| compound | space group | system | functional | remark | result |
|---|---|---|---|---|---|
| CaEuMg4Cu4 | P-1 | - | MS-PBEl | - | total magnetic moment per atom 0.7 μ_B/atom |
| HfZr$_{2}$S$_{3}$Se$_{3}$ | R3, rhombohedral | - | PBEsol+SOC | - | calculated energy gap 0.4 eV |
| C$_{20}$H$_{10}$N$_{4}$O$_{2}$ | P$\bar{1}$, triclinic | under 2 GPa | SG4 | - | effective mass of electrons 1.59 m_e |
| Fe$_{5}$Ge$_{7}$ | I4mm, tetragonal | - | r2SCAN meta-GGA | doubtful | formation energy from the elements 0.1 eV/atom |
| In$_{2}$AgSb | Amm2, orthorhombic | at the lattice parameters of In$_{2}$AuSb | OFR2 | - | avg. Fermi velocity v$_{F}$ 8.450 10⁵ m/s |
| ZrNiGe | Pnma | +1% uniaxial strain along [010] | DFT (PBEsol) | - | average DOS within approximately ±0.4 eV of the Fermi level 0.500 states/eV per atom; energy relative to the unstrained structure 0.872 meV per atom; stress along the uniaxial loading direction (positive for tension) 1.768 GPa |
| CrMn$_{2}$Co | Fm$\bar{3}$m, cubic | - | DFT (PBEsol) | doubtful | cell volume per atom 11 Å^3/atom |
| Rb$_{2}$Sc$_{2}$Bi$_{2}$S | I4/mmm, tetragonal | - | rVV10 | - | cell volume per atom 33 Å^3/atom |
| Zr3Ir2Cu | Cmmm | - | optB88-vdW | - | formation energy from the elements -0.7 eV/atom |
| Au$_{4}$Cu$_{3}$Li | I4/mmm, tetragonal | - | HSE06 hybrid DFT | - | compression modulus 119 GPa |
| HZn2PSe5 | P-1 | - | DFT (PBEsol) | - | effective mass of electrons 1.13 m_e |
| C$_{10}$H$_{4}$N$_{2}$S$_{2}$ | P2$_{1}$/c, monoclinic | - | HSE06+D3(BJ) | - | calculated energy gap 2.7 eV |
| PtPd$_{3}$Ni$_{4}$ | I4/mmm, tetragonal | biaxially strained by -1.5% in the (001) plane | TM | - | calculated energy gap 0.0 eV |
| HoSCl | Pmmn, orthorhombic | under 8 GPa | rev-vdW-DF2 | - | cell volume per atom 22 Å^3/atom |
| H$_{2}$Ca$_{2}$O$_{3}$ | P$\bar{3}$m1, trigonal | - | r²SCAN+rVV10 | - | effective mass of electrons 0.52 m_e |
| W$_{6}$AgSe$_{8}$ | R$\bar{3}$, rhombohedral | - | HSE06 hybrid DFT | - | formation energy from the elements -0.3 eV/atom |